First-principles data

TiCu4Be (P-6m2) was studied in r2SCAN meta-GGA, where its net magnetic moment equals 0.00 μB/atom.
BaLaMnO4 (P4/mmm, no. 123) was studied in r2SCAN meta-GGA, where its density equals 6.43 g/cm³, its energy above competing phases equals 33 meV/atom, its cohesive energy equals 5.90 eV/atom and its states at Fermi level equals 0.06 per eV per atom.
Within r2SCAN meta-GGA, potassium thioantimonite (R3c, no. 161) is found to have a formation energy of -1.15 eV/atom.
Within r2SCAN meta-GGA, Ba2AuBi (Fm-3m) is found to have a density of 7.76 g/cm³, an energy above competing phases of 26 meV/atom and a cohesive energy of 3.48 eV/atom.
KSbS2 (Pc) was studied in HSE06+D3, where its volume equals 26.2 Å³/atom.
Within DFT (PBE), U2CoNiSn2 (P-4m2, no. 115) is found to have a volume of 21.5 Å³/atom.
Within r2SCAN meta-GGA, RaCuSi2O6 (P4/mmm, no. 123) is found to have a density of 5.03 g/cm³, an energy above competing phases of 13 meV/atom and a cohesive energy of 5.83 eV/atom.
Ti2Ni2GeSi (P2_1/m, no. 11) was studied in r2SCAN meta-GGA, where its formation energy equals -0.79 eV/atom.
Within r2SCAN+U, cobalt dioxide (Pa-3, no. 205) is found to have a formation energy of -0.83 eV/atom.
NaRh2P (P4mm, no. 99) was studied in the learned potential PET-MAD, at its own relaxed structure and not DFT's, where its volume in a learned potential, at its own relaxed structure equals 18.27 Å³ per atom, its formation energy in a learned potential, at its own relaxed structures equals -0.463 eV per atom and its energy above rivals in a learned potential, at its own relaxed structures equals 165 meV per atom.
Rb2Cu2ZrS4 (P4_2/mcm, no. 132) was studied in r2SCAN meta-GGA, where its volume equals 24.4 Å³/atom.
Within HSE06 hybrid DFT, BeGeN2 (P-4m2, no. 115) is found to have a volume of 9.1 Å³/atom.
Within r2SCAN meta-GGA, Ba3HfRe2O9 (P4/mmm) is found to have a lead of the lowest order, collinear or not, over parallel spins of 420 meV per magnetic atom.
Within r2SCAN+rVV10, γ-magnesium silver antimonide is found to have a bulk modulus of 57 GPa.
Li5GaS4 (P2_1/m, no. 11) was studied in r2SCAN meta-GGA, where its density equals 2.30 g/cm³, its energy above competing phases equals 15 meV/atom and its cohesive energy equals 3.62 eV/atom.
Within HSE06 hybrid DFT, Pr5Si3O12N (P63/m) (remark: 4f levels left out) is found to have a computed band gap of 3.34 eV.